Calculated properties

According to DFT-LDA, Mo-site Pb (PbMo) in rhombohedral intermetallic Ti3Mo3Al2 in R32 (1 in 12) has a density of states within about 0.4 eV of the Fermi level of 1.000 states/eV per atom. At the rev-vdW-DF2 level, rhombohedral niobium tungsten titanium carbide (NbWTi2C4) in R-3m shows a density of states within about 0.4 eV of the Fermi level of 0.352 states/eV per atom. According to rev-vdW-DF2, Mo-site Cr (CrMo) in hexagonal tantalum tungsten molybdenum selenide (TaWMo2Se8) in P-6m2 (1 in 6) has a density of states within about 0.4 eV of the Fermi level of 0.238 states/eV per atom. At the HSE06 hybrid DFT level, C-site B (BC) in hexagonal titanium tantalum aluminum carbide (TiTaAlC) in P-6m2 (1 in 8) shows a density of states within about 0.4 eV of the Fermi level of 0.236 states/eV per atom.